| formula | case | method | remark | shortest Ti–I bond length [Å] | longest Ti–I bond length [Å] | minimum adsorbate–substrate bond length d(Ti–Mo) [Å] | largest Ti(adsorbate)–Mo(surface) bond distance [Å] | height along the surface normal, measured from the adsorbate-free slab's topmost heavy atom [Å] |
|---|---|---|---|---|---|---|---|---|
| adsorbate-free Mo (110) facet | Ti atom (bonded to 4 I, and to 4 Mo of the surface) of intact adsorbed TiI4, adsorbed at a surface density of 0.89 × 10¹⁴ per cm² | r2SCAN+rVV10 | partly dissociated, with a bond stretched by over 18%; at best metastable, as a reacted form is lower | 2.86 | 3.01 | 2.52 | 3.27 | 2.1 |